Crystal & Symmetry & System & Method & Remark & Result \\
\hline
HfNb2WSi2 & Fmm2 & - & SCAN+rVV10 & - & atomic volume 16.0 Å³ per atom \\
Nb4RhPt3 & P4/mmm & zirconium substitutional on niobium (next to 4 Nb and 8 Pt), 1 of 16 replaced & vdW-DF3-opt1 & doubtful: it includes the strain energy of another functional's geometry & ΔE_sub -0.46 eV \\
Pt5P2 & C2/c & (001) surface, film thickness 3.7 Å & HSE & doubtful & mean density of states in a window of roughly ±0.2 eV centred on EF 0.356 states/eV per atom \\
Ti3TaN & Pm-3m & carbon substitutional on nitrogen, 1 of 8 replaced & PET-MAD-S 1.6 (machine-learned potential) & - & ΔE_sub 2.29 eV \\
Ca2RhAl3 & P6_3/mmc & (10-10) surface, film thickness 4.8 Å & HSE & doubtful: it includes the strain energy of another functional's geometry & surface energy 0.96 J/m2 \\
WMoRuIr & Pmmm & indium substitutional on ruthenium, 1 of 8 replaced & r²SCAN & - & mean density of states in a window of roughly ±0.4 eV centred on EF 0.645 states/eV per atom \\
TaSn2S4Se2 & C2/m & - & HISS & - & mean density of states in a window of roughly ±0.4 eV centred on EF 0.160 states/eV per atom \\
copper metasilicate & Pmma & molybdenum substitutional on silicon, 1 of 8 replaced & rVV10 & not the ground state & total spin moment ms of the cell 6 μB; highest spin moment of any atom 0.631 μB \\
Ga2Ge2O7 & P2_1/c & (010) surface, film thickness 9.7 Å & GGA-PBEsol & - & ionization potential (IP) 7.84 eV \\
MnS & I-4m2 & Fe substituting for Mn, 1 in 16 & r²SCAN & - & total spin moment ms of the cell 1 μB; highest spin moment of any atom 4.267 μB \\
PbCd3Se3Te & Pmm2 & antimony substitutional on tellurium, 1 of 4 replaced & HSE & - & ΔE_sub 2.03 eV \\
InGa3AsSb3 & R3m & (11-20) surface, film thickness 10.8 Å & DFT-LDA & - & ionization potential (IP) 4.72 eV \\
LaPdAuSn2 & P2_1/m & - & HISS+SOC & - & mean density of states in a window of roughly ±0.2 eV centred on EF 0.330 states/eV per atom \\
U2IrC2 & I4/mmm & neutral interstitial hydrogen atom, 25 atoms per supercell & GGA-PBEsol & - & maximum change in position of a host atom 0.121 angstrom \\
ScPdP & Pnma & - & BEEF-vdW & - & theoretical E_LUMO − E_HOMO 0.000 eV \\
Sc4Hf3TaN8 & R-3m & O substituting for N (next to 3 Hf and 3 Sc), 1 in 16 & GGA-PBEsol & - & ΔE_sub -1.54 eV \\
V9W & P2_1/m & (010) surface, film thickness 6.3 Å & HSE & doubtful: it includes the strain energy of another functional's geometry & surface energy 2.84 J/m2 \\
AgAlSiTe4 & I-4 & neutral Al vacancy, 35-atom cell & r²SCAN & - & average displacement of first-nearest-neighbor atoms away from the defect site -0.456 angstrom; maximum change in position of a host atom 0.875 angstrom \\
germanium(II) oxide & - & phosphorus substitutional on oxygen in a sheet, 1 of 16 replaced & HSE & doubtful & electron work function 5.30 eV \\
GeBiTe3 & P2_1/m & - & rVV10 & - & theoretical band gap Eg 0.00 eV \\
SrPtAgGa2 & P4/nmm & (100) surface, 6.6 Å film & r²SCAN+SOC & doubtful & mean density of states in a window of roughly ±0.2 eV centred on EF 0.446 states/eV per atom \\
TaSn2 & P6_422 & - & r²SCAN & - & lattice constant a 5.371 angstrom; c 7.404 angstrom; calculated density 11.27 g/cm³; mean nearest-neighbor separation 2.913 angstrom; shortest interatomic distance d_min 2.913 angstrom \\
U2Ni2In & P4/mbm & (100) surface, film thickness 7.4 Å & DFT-LDA & - & electron work function 3.46 eV \\
LaAg2Zn2 & I4/mmm & (100) surface, film thickness 8.5 Å & MACE-MPA-0 (machine-learned potential) & - & surface energy 0.79 J/m2 \\
Ca3Pd7Ag2 & C2/m & neutral Pd-on-Ca antisite (16-fold site), 36-atom cell, from the pure elements & GGA-PBEsol & doubtful: it relaxed to a cell whose proportions differ from the given one's by over 8% & E_f 2.47 eV \\
V3FeMn2Ge2N2 & Fmm2 & - & r²SCAN & - & total magnetic moment per atom 0.64 μB per atom \\
GaAl4N5 & I-4 & (100) surface, film thickness 13.9 Å & r²SCAN & - & surface energy 4.38 J/m2 \\
Al6SO2Se6 & Imm2 & - & MACE-MPA-0 (machine-learned potential) & - & G_Hill 22.07 GPa; Hill Young's modulus EH 53.64 GPa; highest Γ-point phonon frequency of the simulation cell 939.0 cm⁻¹; ΔH_mix relative to Al2SSe2 (Imm2) and Al2OSe2 (Imm2) -0.130 meV per atom; Poisson's ratio (Hill) 0.215; speed of sound (longitudinal, polycrystalline) 4.346 km/s \\
Li2CaI4 & C2/m & (110) surface, film thickness 17.3 Å & r²SCAN & - & theoretical minimum vertical band gap 4.305 eV \\
GaAl4B3P8 & Cm & neutral P vacancy (site 5 of 6), 32-atom cell & r²SCAN & doubtful: the moment doesn't fit the electron count, so bands are partly filled on this k-mesh & total spin moment ms of the cell 0.562 μB; highest spin moment of any atom 0.174 μB \\
ScPd2Sn & P6_3/mmc & (10-10) surface, film thickness 7.7 Å & r²SCAN+SOC & - & electron work function 3.88 eV \\
ZrS2Br2 & P-1 & sheet, layer count 2 & r²SCAN+D3(BJ)-ATM & - & E_vac − E_CBM 4.58 eV \\